Simulation summary

the second transition state in the aqueous cleavage of the Si-O bond of Si(CH3)3-OH (a cluster model of a low-k organosilicate) by water (helped by H3PO4) (3 further explicit waters, etchant at 1 mol/L, associative path; at this point: Si-O breaks and H transfer) was studied in B3LYP-D4/C-PCM, where its Si–O(leaving group) distance equals 2.357 angstrom and its imaginary frequency magnitude equals 86 cm^-1.
the intermediate along the H₃O⁺-driven acid-hydrolysis pathway for cleaving the Si-O linkage of Si(OSiH₃)(OH)₂-OSiH₃ (cluster model for SiO₂) in aqueous medium (no further explicit waters, etchant at 1 mol/L, associative path; at this point: adduct) was studied in B3LYP-D4/C-PCM, where its Si–O(leaving group) distance equals 1.919 angstrom.
Within B3LYP-D4/C-PCM, the first transition state in the aqueous cleavage of the Si-O bond of Si(CH3)(OH)2-OSiH3 (a cluster model of a low-k organosilicate) by F⁻ (1 further explicit water, etchant at 1 mol/L, associative path; at this point: Si-F forms) is found to have a Si–O(leaving group) distance of 1.691 angstrom, an imaginary frequency magnitude of 145 cm^-1, a forming Si–F bond distance of 2.209 angstrom and a forming bond–leaving group bond angle of 174 degrees.
Within B3LYP-D4/C-PCM, the second transition state in the aqueous cleavage of the Si-O bond of Si(OH)F2-OSi(OH)3 (a cluster model of SiO2) by HO2⁻ (keeping its O-O bond) (3 further explicit waters, etchant at 1 mol/L, associative path; at this point: Si-O forms) is found to have a Si–O(leaving group) distance of 1.726 angstrom, an imaginary frequency magnitude of 71 cm^-1, a forming Si–O bond distance of 2.254 angstrom and a forming bond–leaving group bond angle of 85 degrees.